DFT-r2SCAN gives SrPdPtGe₂ in #119 an interband imaginary permittivity ε″ at 0.5 eV of 55, an interband imaginary permittivity ε″ at 0.75 eV of 32, an interband imaginary permittivity ε″ at 1 eV of 19, an interband imaginary permittivity ε″ at 1.25 eV of 12, an interband imaginary permittivity ε″ at 1.5 eV of 9.2 and an interband imaginary permittivity ε″ at 2 eV of 9.3.
r²SCAN+U+rVV10 gives AgVCl₅ in #15 a CBM effective mass of 5.30 mₑ.
DFT-r2SCAN gives NbMoSi₄ in #3 a V/N of 13.9 Å³ per atom.
r²SCAN+rVV10 gives BaPtCl₆ (barium hexachloroplatinate) in #166 a theoretical band gap of 1.74 eV.
DFT-r2SCAN gives ν-dysprosium borate an effective mass of holes in a direction inclined at 4° to [11̄1̄] of 1.3 mₑ, an effective mass of holes in a direction inclined at 3° to [011̄] of 2.8 mₑ and an effective mass of holes in a direction inclined at 20° to [111] of 11 mₑ.
r²SCAN+rVV10 gives NaBBr₃ in #14 a CBM effective mass of 0.97 mₑ.
r²SCAN+rVV10 predicts that Tl2CrUSe4 in P2/m has a Cr magnetic moment of 3.35 μB and a U magnetic moment of 2.28 μB.
DFT-r2SCAN gives Ti₂NiIr in #225 a Fermi-level DOS including spin-orbit effects of 0.85 per eV per atom and a cohesive energy with SOC of 5.74 eV atom⁻¹.
r²SCAN+U predicts that K₂Mn(OH)₆ in #148 has a magnetization M of 0.00 μB per atom.
r²SCAN+U predicts that CuMg₁₄FeO₁₆ in #47 has a magnetization M of 0.11 μB per atom.
DFT-r2SCAN gives La₂Ir₅Ga₂ in #166 (remark: metallic, and in good metals electrons carry most of the heat) a Pugh's ductility index (B/G) of 2.31, a longitudinal speed of sound of 4.55 km s⁻¹, a transverse elastic wave velocity vt of 2.39 km s⁻¹, an average acoustic velocity of 2.67 km s⁻¹, a Debye temperature of 303 K and a lower limit of lattice thermal conductivity of 0.75 W/mK.
DFT-HSE06 predicts that C6H16Cu2F4N2O6P2 in P21/c has a largest unsigned sphere-projected magnetic moment among copper sites of 0.79 μB.